First-principles data

[PBEsol on HSE06 geometries] tetragonal strontium titanium trioxide in I4/mcm, tetragonal, osmium-for-titanium substitution (OsTi), charge +3, spin 1/2, about C1 symmetry, nucleus: Ti with 6 O at 1.86 to 2.11 Å, 4.0 Å from the atom with the most spin, mean of 2 alike (remark: not checked against measurements; some of the distortion may be the host's own): C_Q(⁴⁷Ti) = 20.2 MHz
[DD-PBE0 on HSE06 geometries] rutile titanium(IV) oxide, vacancy–gallium defect pair (VO–GaTi), charge 0, spin 1/2, about C1 symmetry, nucleus: Ti with 6 O at 1.84 to 2.06 Å, 2.82 Å from the atom with the most spin (remark: not checked against measurements; the defect's images may have set the spin's place): C_Q(⁴⁷Ti) = 21.6 MHz
[r2SCAN on HSE06 geometries] 4H-SiC in P63mc, Ti on Si's site next to interstitial F, 4H polytype, charge 0, spin 1/2, on the quasi-cubic site of Si, about Cs symmetry, nucleus: Ti with 1 F at 1.87 Å, 4 C at 1.99 to 2.20 Å and 3 Si at 2.53 to 2.58 Å, part of the defect and with the most spin (remark: not checked against measurements; this charge is never the stable one): C_Q(⁴⁷Ti) = -19.0 MHz